DFT results

Compound	Symmetry	System	Method	Remark	Result	expt.
cubic barium hafnium sulfide	-	neutral Hf monovacancy, 40-site supercell, all Δμ = 0 relative to the elemental phases	rev-vdW-DF2	doubtful: it includes the strain energy of another functional's geometry	defect formation energy 8.12 eV	-
LiSbTe₂	No. 166	(112̄0) surface, slab thickness = 8.5 Å	MS2	-	ionization potential 4.71 eV	-
CdZn2SeTe2	P3m1	-	Stillinger-Weber (force field)	-	lowest optical phonon frequency at Γ (imaginary shown as negative) 50.48 cm^-1	-
AlIn₄As₅	No. 160	-	PET-MAD-S 1.6 (machine-learned potential)	-	ΔEf -0.41 eV atom⁻¹	-
ThBaBr₆	No. 51	neutral Ba self-interstitial, cell size N_atoms = 32	PBE0	doubtful	cell spin magnetic moment 0.000 Bohr magnetons	-
cristobalite-type germanium oxide	No. 92	-	r²SCAN	-	average electron effective mass 0.45 m_0	-
CdInAlO4	R3m	-	GGA-PBE	-	lowest optical phonon frequency at Γ (imaginary shown as negative) 69.62 cm^-1	-
SnHf₂Se₆	No. 164	N substituting for Se (site 1 of 3), 1 in every 24 substituted	LDA	doubtful	cell spin magnetic moment 0.334 Bohr magnetons; largest single-site spin moment (m_max) 0.043 Bohr magnetons	-
IrRu	No. 164	(101̄0) surface, slab thickness = 4.7 Å	MACE-MPA-0 (machine-learned potential)	-	surface energy per unit area 2.72 J/m2	-
W2Co2BP	Pmn21	-	MACE-MPA-0 (machine-learned potential)	-	incompressibility 331 GPa	-
silicon dioxide	No. 46	neutral Si monovacancy, cell size N_atoms = 48	optB88-vdW	doubtful	computed maximum gap around the Fermi energy 4.022 eV; computed E_LUMO − E_HOMO 0.435 eV	undoped SiO2 (amorphous, fused silica): band gap 9.0 eV (298 K)
HfGe2	Cmcm	(001) surface, 9.3 Å film	LDA	-	mean nearest-neighbour distance 2.611 Å; height difference between the highest and lowest nuclei in the film 7.685 Å; minimum distance between any two atoms 2.500 Å	-
2H-tin(IV) sulfide	-	freestanding sheet, 2L	PBE+D3	-	ionization potential 7.00 eV	SnS2 (P-3m1): ionisation energy 6.44 eV (single crystal, 300 K, slight surface contamination, possible band bending, XPS)
SnPb2SeTe2	P-3m1	(10-10) surface, 11.5 Å film	HSE	-	CBM depth below vacuum 3.96 eV	-
AlIr	-	(110) slab, ~11 Å thick	GGA-PBEsol	-	a-axis lattice constant 2.989 Å; b 4.228 Å; mean nearest-neighbour distance 2.542 Å; distance between the outermost atomic planes 8.736 Å	-
Si2CGe	R3m	(11-20) surface, 6.8 Å film	GGA-PBE	-	density of states N(E) averaged over approximately EF ± 0.2 eV 0.290 states/eV per atom	-